First-principles data

r2SCAN+D3(BJ) run on zinc-blende InSb (space group F-43m), neutral native indium interstitial, 32-atom supercell, In-rich conditions (remark: doubtful: it includes the strain energy of another functional's geometry) finished: defect formation enthalpy ΔH_f = 1.16 eV
PBE+D3(BJ) run on BiTe (space group P-3m1), neutral B interstitial, 36-atom cell, Bi-rich finished: defect formation enthalpy ΔH_f = 3.26 eV
MACE-MPA-0 (machine-learned potential) run on InGa₂AlP₄ (space group Amm2), neutral aluminum-on-indium antisite defect, 32-atom supercell, referenced to the pure elements finished: defect formation enthalpy ΔH_f = -1.01 eV
DFT (LDA) run on LaCo2Ge (space group R-3m), neutral Ge vacancy, 32-atom cell, from the pure elements finished: defect formation enthalpy ΔH_f = 3.30 eV
rVV10 run on W3MoSe4Te4 (space group Pm), neutral Te vacancy (site 1 of 4), 24-atom cell, from the pure elements finished: defect formation enthalpy ΔH_f = 2.50 eV
DFT (r2SCAN) run on SnGeSi₈ (space group R3m), neutral interstitial copper atom, 30-atom supercell, referenced to the pure elements (remark: doubtful: it includes the strain energy of another functional's geometry) finished: defect formation enthalpy ΔH_f = 1.56 eV
DFT-PBEsol run on VMo3N4 (space group P-3m1), neutral Mo vacancy (site 1 of 2), 32-atom cell, from the pure elements finished: defect formation enthalpy ΔH_f = 2.11 eV
DFT-PBEsol run on InAlPSb (space group P-4m2), neutral indium-on-antimony antisite defect, 32-atom supercell, referenced to the pure elements finished: defect formation enthalpy ΔH_f = 1.49 eV
PET-OMAD-S (machine-learned potential) run on NbPt₂Si₃ (space group Pmc2₁), neutral silicon vacancy (next to 2 Nb, 4 Pt and 2 Si), 24-atom supercell, referenced to the pure elements finished: defect formation enthalpy ΔH_f = 3.00 eV
r2SCAN+D4 run on TeO₂ (space group P4₃2₁2), neutral tellurium vacancy, 24-atom supercell, Te-rich conditions (remark: doubtful: it includes the strain energy of another functional's geometry) finished: defect formation enthalpy ΔH_f = 5.71 eV
PET-OMat-S (machine-learned potential) run on ScTaFe₃Pt₃ (space group P-4m2), neutral iron vacancy (next to 4 Fe, 4 Pt and 4 Ta), referenced to the elemental phases, 32 atoms per supercell, biaxial ε_∥ = -1% in (001) finished: defect formation enthalpy ΔH_f = 1.42 eV
DFT-PBEsol run on KLaTi₂O₆ (space group Amm2), neutral titanium vacancy, 40-atom supercell, referenced to the pure elements finished: defect formation enthalpy ΔH_f = 14.78 eV
DFT (r2SCAN) run on MgHf₂N₃I (space group P4/mmm), neutral nitrogen vacancy (6-fold site), 28-atom supercell, referenced to the pure elements (remark: doubtful) finished: defect formation enthalpy ΔH_f = 4.21 eV
DFT (LDA) run on GeBiSbS₄ (space group R3m), neutral germanium-on-bismuth antisite defect, 28-atom supercell, referenced to the pure elements (remark: doubtful: it includes the strain energy of another functional's geometry) finished: defect formation enthalpy ΔH_f = 0.49 eV
DFT (r2SCAN) run on B3 ZnO, neutral zinc vacancy, 32-atom supercell, O-rich conditions (remark: doubtful) finished: defect formation enthalpy ΔH_f = 2.81 eV
PBE+D3(BJ) run on As₄P (space group Cm), neutral arsenic vacancy (site 3 of 8), 30-atom supercell, P-rich conditions finished: defect formation enthalpy ΔH_f = 1.42 eV
DFT-PBEsol run on MgCuAl₂ (space group Cmcm), neutral magnesium vacancy, 32-atom supercell, referenced to the pure elements finished: defect formation enthalpy ΔH_f = 1.53 eV
DFT (r2SCAN) run on Cd₄SSe₃ (space group P3m1), neutral native sulfur interstitial, 32-atom supercell, referenced to the pure elements finished: defect formation enthalpy ΔH_f = 1.27 eV
rVV10 run on GeSb₂Se₂Te₂ (space group R3m), neutral interstitial hydrogen atom, 28-atom supercell, referenced to the pure elements finished: defect formation enthalpy ΔH_f = 0.79 eV
PET-OMAD-S (machine-learned potential) run on HfTi₃CN (space group Amm2), neutral carbon-on-nitrogen antisite defect, 24-atom supercell, referenced to the pure elements finished: defect formation enthalpy ΔH_f = 2.33 eV
DFT (r2SCAN) run on rock-salt SnTe (space group Fm-3m), neutral Te vacancy, 32-atom cell, Sn-rich finished: defect formation enthalpy ΔH_f = 1.37 eV
DFT-PBEsol run on Na₄CaCS (space group P-6m2), neutral calcium vacancy, 28-atom supercell, referenced to the pure elements finished: defect formation enthalpy ΔH_f = 0.75 eV
r2SCAN+rVV10 run on CaMnSi (space group P4/nmm), neutral silicon-on-manganese antisite defect, 24-atom supercell, referenced to the pure elements (remark: doubtful: it includes the strain energy of another functional's geometry) finished: defect formation enthalpy ΔH_f = 0.02 eV
DFT-PBEsol run on WPt₆Al₆ (space group Cm), neutral aluminum vacancy (site 4 of 4), 26-atom supercell, referenced to the pure elements finished: defect formation enthalpy ΔH_f = 2.49 eV